Calculated properties

RPBE ΔSCF on r2SCAN+rVV10 geometries run on bare, unpassivated (110) RuAl, Ru atom (in O3Ru; bonded to 3 O, and to 2 Ru of the surface) of reacted RuO4 (split into O2Ru (on Al and Ru) and 2 × O (on Al and Ru)), adsorbate coverage of 1.00 per nm² (remark: not checked against measurements; other products may be lower; less sure for a transition metal in a compound) finished: core-level Ru 3d5/2 binding-energy shift (relative to Ru bonded to 4 O in gaseous RuO4, after adding the adsorbate-free surface's work function) = -9.50 eV